Sn3ZnO4 [#160], at 0.5 GPa | rev-vdW-DF2 | CBM effective mass 0.64 mₑ
In4GaAlAs6 [Cm] | rSCAN | CBM effective mass 0.03 mₑ
YScInN3 [Cm] | LDA | CBM effective mass 0.35 mₑ
hexagonal BN, -2.4% biaxial strain in the (0001) plane | r²SCAN | CBM effective mass 0.55 mₑ